According to RPBE, triclinic BaZnP2O7 (space group P-1) (remark: of the electrons alone, at long wavelengths) has a refractive index of 1.66 and a n_max − n_min of 0.0751. According to r²SCAN with independent particles and G0W0's gap, at long wavelengths, CaNb2O6 (space group Pbcn) (on the r2SCAN structure) has a refractive index of 2.06 and a n_max − n_min of 0.0649. In experiments on it, the refractive index is 2.08 (fersmite, at 589 nm, middle principal value, natural mineral, about 6 wt% rare-earth oxides and 2 wt% TiO2).